HfZr₇AgAl₂Pb₄N₄ (Pm)
functional: r2SCAN meta-GGA
volume per atom: 19.2 Å³ per atom